First-principles data

| Compound | Symmetry | System | Functional | Result |
|---|---|---|---|---|
| monoclinic MgBe5B4O12 | P2/m | - | MACE-MPA-0 (machine-learned potential) | E_form -2.49 eV per atom |
| Pt3Au2Cu | C2/m | (100) surface, 17.3 Å film | BLYP | electronic density of states near the Fermi level (within about 0.2 eV) 0.587 states/eV per atom |
| AgIn2 | - | (101)-oriented film, roughly 9 Å in thickness, outermost In sites occupied by Au | PBE | ⟨dNN⟩ 2.849 Å; vertical distance between the top and bottom atoms 6.580 Å; nearest-neighbor distance between a substituted site and the rest of the film 2.847 Å |
| tetragonal SrFeNO2 | P4/mmm | C_N defect, 16.7% C doping | PBE | cell parameter a 4.006 Å; lattice parameter c 3.607 Å; mean distance between the dopant and its 2 nearest neighbours 1.766 Å; volumetric strain based on volume per atom 0.788 % |